Computed values

1. Co2TaSi2 (space group I4/mmm), +2.4% biaxial strain in the (100) plane, other dimensions held: GGA-PBEsol mean density of states in a window of roughly ±0.2 eV centred on EF 0.510 states/eV per atom, energy relative to the unstrained structure 22.18 meV atom⁻¹, mean in-plane stress (negative in compression) 11.41 GPa